Computed values

- NiCo5PdPt5 (space group Cm): r2SCAN (remark: doubtful: the cells may be in different spin or electronic states, so their differences needn't come from the stated change) DOS within ~0.4 eV of EF 0.757 states/eV per atom
- Sc12CuIn3 (space group P4/mmm): PBEsol (remark: doubtful) DOS within ~0.4 eV of EF 1.264 states/eV per atom